compound; system; theory; remark; result
Ge vacancy with added H near the interface of pseudomorphic Si0.5Ge0.5 on Si(001); 3.5 angstroms inside the Si0.5Ge0.5 from interface 1; HISS; "one site in one model; not checked against measurements"; passivation energy referenced to molecular H2 (negative = exothermic, E_F at mid-gap of Si0.5Ge0.5) -0.85 eV
an O vacancy with added H near the interface of amorphous HfO2 on amorphous Al2O3; 0.1 Å into the amorphous Al2O3 from interface 1; HISS; "one site in one model; a lower structure may be missing; the passivant doesn't stay bonded at the defect; its depth differs with its charge; not checked against measurements"; energy change on passivation, atoms exchanged with H2 molecules, Fermi level at midgap of amorphous HfO2 (negative if exothermic) -0.74 eV
a Si vacancy with added 2 H near the interface of amorphous SiO2 on amorphous InGaZnO4; 1.8 Å into the amorphous SiO2 from interface 1; HSE; "one site in one model; includes a wider rearrangement of the stack; not checked against measurements"; energy change on passivation, atoms exchanged with H2 molecules, Fermi level at midgap of amorphous InGaZnO4 (negative if exothermic) -4.58 eV
C_Si + H near the 4H-SiC/SiO2 interface (polar faces); at a depth of 3.8 Å in 4H-SiC, measured from interface 2 between its C face (000-1) and SiO2; r²SCAN; "one site in one model; the passivant doesn't stay bonded at the defect; not checked against measurements"; passivation energy (negative if exothermic) relative to molecular H2, for E_F at the 4H-SiC mid-gap 0.31 eV
V_O–2H complex near the SiO2/GaN(1-100) interface; depth in a-SiO2 = 0.7 Å, relative to interface 1; HSE; "one site in one model; includes a wider rearrangement of the stack; not checked against measurements"; passivation energy referenced to molecular H2 (negative = exothermic, E_F at mid-gap of GaN) -1.26 eV
an O vacancy with added H near the interface of SiO2 on Si(001); 0.3 Å into the Si from interface 1; HSE; "one site in one model; not checked against measurements"; energy change on passivation, with atoms exchanged with H2 molecules and the Fermi level at the centre of the silicon band gap (negative if energy is released) 0.93 eV
an As dangling bond (backed by three Ga) with added H near the interface of HfO2 on GaAs(110); 1.1 Å into the GaAs from interface 2, the lower (110) face of GaAs against HfO2; HISS; "one site in one model; a lower structure may be missing; not checked against measurements"; passivation energy referenced to molecular H2 (negative = exothermic, E_F at mid-gap of GaAs) -0.33 eV
Si_Hf with added H near the a-HfO2/a-InGaZnO4 interface; depth in a-HfO2 = 2.6 Å, relative to interface 1; r²SCAN; "one site in one model; includes a wider rearrangement of the stack; its depth differs with its charge; not checked against measurements"; energy change on passivation, atoms exchanged with H2 molecules, Fermi level at midgap of amorphous InGaZnO4 (negative if exothermic) -2.26 eV
V_O–H complex near the a-ZrO2/a-Al2O3 interface; depth in a-Al2O3 = 0.1 Å, relative to interface 1; r²SCAN; "one site in one model; includes a wider rearrangement of the stack; a lower structure may be missing; the passivant doesn't stay bonded at the defect; its depth differs with its charge; not checked against measurements"; energy change on passivation, atoms exchanged with H2 molecules, Fermi level at midgap of amorphous ZrO2 (negative if exothermic) -0.54 eV
As on Ga's site with added H near the interface of Al2O3 on cation-terminated In0.5Ga0.5As(001); depth 9.3 Å in In0.5Ga0.5As from interface 2, between its lower cation-terminated (001) face and Al2O3; r²SCAN; "one site in one model; the passivant doesn't stay bonded at the defect; not checked against measurements"; passivation energy referenced to molecular H2 (negative = exothermic, E_F at mid-gap of In0.5Ga0.5As) 0.20 eV
N dangling bond (backed by two Si) with added H near the interface of SiO2 on Si3N4 (model 2); depth in a-Si3N4 = 1.6 Å, relative to interface 2; HISS; "one site in one model; a lower structure may be missing; not checked against measurements"; energy change on passivation, atoms exchanged with H2 molecules, Fermi level at midgap of amorphous Si3N4 (negative if exothermic) -1.73 eV
Si DB (N_3 back-bonds) with added H near the Si3N4/GaN(1-100) interface; depth in a-Si3N4 = 4.5 Å, relative to interface 1; r²SCAN; "one site in one model; a lower structure may be missing; not checked against measurements"; passivation energy referenced to molecular H2 (negative = exothermic, E_F at mid-gap of GaN) -0.22 eV